r²SCAN run on Sr3Ta4O12 (No. 204) finished: wavelength (dip in reflectance) = 570 nm, reflectance (dip in reflectance) = 0.0 %
r²SCAN run on Ag2PF6 (No. 15) finished: wavelength (dip in reflectance) = 440 nm, reflectance (dip in reflectance) = 7 %
r²SCAN run on tetranickel nitride (No. 221) finished: wavelength (dip in reflectance) = 480 nm, reflectance (dip in reflectance) = 35 %